DFT results

Compound & Space group & System & Functional & Remark & Result & measured \\
\hline
tetragonal Ti2Ag & No. 139 & uniaxial strain ε = +1% along [100] & hybrid DFT (HSE06) & - & DOS within ~0.2 eV of EF 0.362 states/eV per atom; Fermi velocity averaged over the Fermi surface 5.399 10⁵ m/s; E_strain 0.705 meV/atom; uniaxial stress (tension positive) 1.174 GPa & - \\
rhombohedral ZnGeN2 & No. 160 & - & RPA@r2SCAN & - & heat of formation -0.11 eV per atom & - \\
tetragonal Na2LiNbS4 & No. 111 & - & DFT (PBEsol) & - & electron effective mass 1.83 m_0 & - \\
tetragonal YGaGe2 & No. 123 & - & PBEsol+SOC & doubtful & Fermi velocity averaged over the Fermi surface 7.643 10⁵ m/s & - \\
Hf2Zr2CN & Cmmm & - & DFT (PBEsol) & - & lowest ω_opt(Γ) (< 0 if imaginary) 51.47 1/cm; electron-phonon coupling constant λ 0.350; electron mean free path at 300 K 6.277 nm & - \\
orthorhombic Pt2CuIn & No. 47 & - & PET-OMat-S (machine-learned potential) & - & heat of formation -0.33 eV per atom & - \\
monoclinic Pt6SiGe3 & No. 12 & - & DFT (r2SCAN) & - & smallest first-neighbour distance of germanium 2.552 Å; largest Ge–ligand distance in the first coordination shell 2.625 Å & - \\
wurtz-stannite Cu2CdSiS4 & - & pressure: 5 GPa & PBEsol+D3(BJ) & - & theoretical Eg^dir 1.216 eV & Cu2CdSiS4 (orthorhombic, Pmn21) at ambient pressure: band gap 2.45 eV \\
tetragonal ZrTiAg2Cu2In2 & No. 115 & - & DFT (PBEsol) & - & bulk modulus K 126 GPa & - \\
cristobalite-type BPO4 & - & pressure: 12 GPa & hybrid DFT (HSE06) & - & theoretical Eg^dir 10.83 eV & - \\
rhombohedral Ga3Al2As5 & No. 160 & - & DFT (PBEsol) & without LO-TO splitting & maximum zone-center phonon frequency (no LO-TO splitting) 376 1/cm & - \\
rhombohedral Cd2Zn3S2Se3 & No. 160 & +2% equibiaxial strain in (11-20), other strain components zero & hybrid DFT (HSE06) & without LO-TO splitting & maximum zone-center phonon frequency (no LO-TO splitting) 306 1/cm & - \\
TiSi5C6 & P3m1 & - & r2SCAN+SOC & - & cell volume per atom 10.8 Å³ per atom & - \\
monoclinic SrPtP2 & No. 10 & - & hybrid DFT (HSE06) & - & lowest ω_opt(Γ) (< 0 if imaginary) 87.22 1/cm & - \\
monoclinic ZrSi2O6 & No. 8 & with the lattice vectors of ZrTi2O6 & hybrid DFT (HSE06) & - & theoretical Eg^dir 4.816 eV & - \\
trigonal TaZrC & No. 156 & with the lattice vectors of HfZrC & DFT (r2SCAN) & - & in-plane ρ0 × λ (⊥ c) 10.20 10⁻¹⁶ Ω m²; product of resistivity and electron mean free path along the c direction 8.245 10⁻¹⁶ Ω m² & - \\
tetragonal B2PAs & No. 115 & pressure: 4 GPa & PET-OMat-S (machine-learned potential) & - & cell volume per atom 12.5 Å³ per atom & - \\
MgYCuAs2 & Cm & - & MACE-MPA-0 (machine-learned potential) & - & cell volume per atom 20.8 Å³ per atom & - \\
tetragonal MgCdZn2 & No. 139 & with the lattice vectors of MgAuZn2 & DFT (PBEsol) & - & lowest ω_opt(Γ) (< 0 if imaginary) 132.6 1/cm & - \\
cubic MgBe3Te4 & No. 215 & - & DFT-LDA & - & average high-frequency dielectric constant 7.054; isotropically averaged refractive index n(λ → ∞) 2.656; Δn (ne − no) 0.000 & - \\
YTiB4 & P6/mmm & - & DFT (r2SCAN) & - & resistivity ρ at 300 K 8.2 uOhm cm & - \\
CaScAu2Ga2 & P-3m1 & - & DFT (PBEsol) & - & cell volume per atom 19.6 Å³ per atom & - \\
orthorhombic Sr2IrSnN2 & No. 47 & - & MACE-MPA-0 (machine-learned potential) & without LO-TO splitting & maximum zone-center phonon frequency (no LO-TO splitting) 513 1/cm & - \\
Bi4TeSe5 & Cm & - & r2SCAN+D3(BJ) & - & theoretical band-gap energy 0.56 eV & - \\